First-principles data

When Mg6In2Al (P-62m) is calculated with DFT (r2SCAN), the interband ε2 (0.5 eV) is 52, the interband ε2 (0.75 eV) is 48, the interband ε2 (1 eV) is 51, the interband ε2 (1.25 eV) is 52, the interband ε2 (1.5 eV) is 67 and the interband ε2 (2 eV) is 29. We ran DFT (r2SCAN) on NbRh₆Ir₂ (C2/m, No. 12) and found that its absorption of a small sphere in water (400 to 700 nm) is 7.8 μm²/μm³ and its absorption of a small sphere in water (700 to 1350 nm) is 1.9 μm²/μm³. We ran r²SCAN+rVV10 on Na₂Sr₂US₆ (C2/m, No. 12) and found that its energy of formation is -1.77 eV per atom. We ran DFT (r2SCAN) on CrPd9Sb2 (P4/mmm) and found that its shear modulus is 55.5 GPa, its Young's modulus is 149 GPa, its Poisson ratio is 0.35, its density is 11 g/cm³, its hydrostatic bulk modulus is 162 GPa and its universal anisotropy index is 0.25.